First-principles data

Within r²SCAN, the Al_Mo + B_i defect complex in Mo (Im-3m) (supercell of 108 sites, pair distance 2.21 Å, 4 shared host neighbours, B with 5 neighbouring Mo) (remark: not checked against measurements; too high if a lone guest has a lower form; the interaction reaches far, so further shells and periodic images may matter) is found to have a binding energy (positive if they attract) of -0.310 eV.
Within PBEsol on rescaled r²SCAN geometries, a pair of hydrogen interstitials in Al (Fm-3m) (pair distance 1.93 Å, one H in a cage of 4 aluminum atoms and the other in a cage of 6, cages sharing 3 host atoms, 108-site periodic cell) (remark: not checked against measurements) is found to have a binding energy (positive if they attract) of -0.040 eV.
The Si_Ru + H_i defect complex in Ru (P6_3/mmc) (supercell of 96 sites, pair distance 3.30 Å, 3 shared host neighbours, H with 6 neighbouring Ru) was studied in r²SCAN (remark: not checked against measurements), where its binding energy (positive if they attract) equals 0.042 eV.
Within RPBE on rescaled r²SCAN geometries, the Ir_Cu + O_i defect complex in Cu (Fm-3m) (supercell of 108 sites, pair distance 3.16 Å, 3 shared host neighbours, O with 6 neighbouring Cu) (remark: not checked against measurements) is found to have a binding energy (positive if they attract) of -0.116 eV.